First-principles data

| Crystal | Symmetry | System | Method | Remark | Net magnetic moment [μB/atom] |
|---|---|---|---|---|---|
| FePt2Ni(100) surface | I-4m2 | 7.4 Å film | PBEsol | - | 1.13 |
| RbNa2NiO2(100) surface | I4/mmm | 4.6 Å film | HSE06 | - | 0.17 |
| Co4PtNi8 | C2/m | (110) surface, 9.6 Å film | HSE06 | - | 1.20 |
| Na3CrO4(100) surface | I-42m | 5.0 Å film | r2SCAN | - | 0.12 |
| Nb5Fe | C2/m | - | PBEsol | - | 0.02 |
| U2N3 | P-3m1 | - | HISS | - | 0.60 |
| MnFe2Co3 | Cmmm | (010) surface, 6.0 Å film | r2SCAN | - | 2.42 |
| CaFeSn3(100) surface | I4mm | 9.4 Å film | PBEsol | doubtful: the cells may differ in a second way, such as a distortion that only some of them made, so their differences needn't come from the stated change | 0.26 |